{"compound": "Y2Hf2O5Se2", "space_group": "I4/mmm", "system": "(001) slab", "method": "DD-RSH-CAM, as a correction to r2SCAN+rVV10", "ionisation energy (DD-RSH-CAM) [eV]": 6.80, "DD-RSH-CAM electron affinity [eV]": 3.24}